Calculated properties

When Zn2HgCdS4 in P-42m is calculated with evGW0@r2SCAN, the calculated bandgap is 2.0 eV.

We ran HISS+SOC on AlInHgTe4 in I-4 and found that its calculated bandgap is 1.5 eV.

When half-Heusler PtTiGe in F-43m (uniaxial strain ∥ [110]: -0.75%) is calculated with GW (G₀W₀@HSE06), the calculated bandgap is 1.4 eV.

We ran GW (G₀W₀@HSE06) on Sn2SrBaS4 in P2/m (constrained to the BaSrSn2Se4 lattice) and found that its calculated bandgap is 2.2 eV.

We ran HSE06 hybrid DFT on Nb3Mo3SnGe in R3 and found that its calculated bandgap is 0.0 eV.

We ran HSE06 hybrid DFT on Zn3Cd4S6Se in R3m ((0001) biaxial strain, ε_∥ = +1%, ε_⊥ = 0) and found that its calculated bandgap is 1.7 eV.

When Hg2ZnAu6Pt3 in Cmm2 ((100) in-plane biaxial strain of -1%) is calculated with HSEsol, the calculated bandgap is 0.0 eV.

We ran GW (G₀W₀@HSE06) on HgRb2Se in Fm-3m (constrained to the Cs2HgSe lattice) and found that its calculated bandgap is 2.8 eV.